| Compound | Space group | Method | Remark | Result |
|---|---|---|---|---|
| hexagonal La₂IrAl₃ | #194 | r²SCAN | - | mean interband ε″ (800–2500 nm) 26 |
| triclinic CaCo₂(P₂O₇)₂ | #1 | r2SCAN+U | - | C44 45.3 GPa; C55 59.6 GPa; C66 38.1 GPa; C14 0.5 GPa; C15 4.5 GPa; C16 12.3 GPa |
| TiW7 | Im-3m | r²SCAN | - | plasma frequency ωp 5.82 eV; rms electron group velocity at EF 7.71 ×10⁵ m/s; resistivity–mean free path product (ρλ) 12.3 ×10⁻¹⁶ Ω m² |
| Tl2U2TiSe6 | C2/m | r2SCAN+rVV10 | - | magnetic moment 0.55 μB/atom |
| monoclinic C₁₅H₁₂O₂ | #4 | r2SCAN+rVV10 | - | formation energy -0.13 eV/atom |
| triclinic C₁₄H₁₅NO | #2 | r2SCAN+rVV10 shifted to the HSE06 gap | - | principal index of refraction at λ = 589 nm with vibration direction 33° from c 1.62; n(589 nm) at 43° from the a axis 1.79; index of refraction at 38° to the b-axis for a wavelength of 589 nm 1.87 |
| hexagonal La₂MgC | #194 | r²SCAN | - | C11 63.1 GPa; C12 33.8 GPa; C13 16.1 GPa; C33 65.7 GPa; C44 6.4 GPa |
| Na6Sr3P4S16 | R3m | r²SCAN | - | absolute value of the nuclear quadrupole coupling constant of strontium 41.0 MHz; max. NQR freq. (Sr) 6.55 MHz |
| monoclinic La₂CdPdO₆ | #14 | r2SCAN shifted to the HSE06 gap | - | threshold energy for direct absorption of 1 per micrometer 3.25 eV; theoretical absorption edge offset above Eg 0.30 eV; threshold energy for direct absorption of 10 per micrometer 3.59 eV; direct absorption coefficient at 589 nm 0.00 per μm; ideal PCE at 0.5 μm absorber thickness (direct transitions only) 2.8 % |
| Sc6FeGa2 | P-62m | r²SCAN | - | local magnetic moment on Fe -2.18 μB; local magnetic moment on Ga -0.06 μB |
| cubic calcium scandium germanate (Ca₃Sc₂Ge₃O₁₂) | #230 | r2SCAN+SOC | - | band gap Eg including spin-orbit coupling (r2SCAN) 4.30 eV |
| rhombohedral NaAgF₆ | #148 | r2SCAN shifted to the HSE06 gap | - | refractive index for 589 nm light polarised normal to the c axis 1.92; refractive index along the c axis at 589 nm 1.93 |
| monoclinic NiGeTe₄ | #10 | r2SCAN+rVV10 | - | electric field gradient Vzz at Ni 1.34 ×10²¹ V/m²; Ni quadrupolar asymmetry parameter ηQ 0.78; absolute value of the nuclear quadrupole coupling constant of nickel 5.26 MHz; max. NQR freq. (Ni) 2.88 MHz; electric field gradient Vzz at Ge 2.13 ×10²¹ V/m²; Ge quadrupolar asymmetry parameter ηQ 0.20 |
| hexagonal Ti₄C₂SbAs | #187 | r²SCAN | - | L* value 75; colour parameter a* 4; CIELAB b* (+ yellow, − blue) 9; chroma C* 10 |
| monoclinic Na₂CaRuCl₈ | #10 | r2SCAN+rVV10 | - | electron effective mass along a 4.9 m_e |
| monoclinic CsK₂CeI₈ | #10 | r2SCAN+rVV10 | - | theoretical band-gap energy 0.00 eV |
| orthorhombic BaLaAl₂Ge | #63 | r²SCAN | - | nearest-neighbour Al–Ge distance 2.53 angstrom; distance between nearest aluminum atoms 2.56 angstrom; nearest-neighbour Ba–Ge distance 3.35 angstrom; nearest-neighbour La–Al distance 3.38 angstrom |
| cubic V₂Cu₃Ga₈ | #220 | r²SCAN | - | C11 174 GPa; C12 78.7 GPa; C44 81.9 GPa |
| tetragonal Sr₂MgPd₃Sn₄ | #115 | r²SCAN | metallic, and in good metals electrons carry most of the heat | K/μ 2.95; longitudinal sound velocity vL 3.84 km s⁻¹; transverse elastic wave velocity vt 1.86 km s⁻¹; Debye-averaged speed of sound 2.09 km s⁻¹; θ_Debye 215 K; minimum lattice contribution to the thermal conductivity 0.50 W/(m·K) |
| Mn2FeGe | P4/mmm | r²SCAN | - | formation energy -0.11 eV/atom |
| Na2TaVSe4 | P-6m2 | r²SCAN | - | theoretical band gap with SOC 0.00 eV |
| Cu4Zr7S16 | R3m | r²SCAN | - | Cu 3d electron count per atom (filled states) 9.7; occupied Cu 3d band center relative to the valence band maximum -1.72 eV; Zr 4d electron count per atom (filled states) 2.6; S 3p electron count per atom (filled states) 4.7; occupied S 3p band center relative to the valence band maximum -3.12 eV |
| Ti3Ta3Sb2 | R32 | r²SCAN | - | average Bader charge of Ti 1.03 e; average Bader charge of Ta -0.11 e; average Bader charge of Sb -1.38 e |
| monoclinic KCmSiSe₄ | #4 | r2SCAN+rVV10 | - | average Bader charge of K 0.84 e; mean net Bader charge per curium atom 1.80 e; average Bader charge of Si 2.26 e; average Bader charge of Se -1.23 e |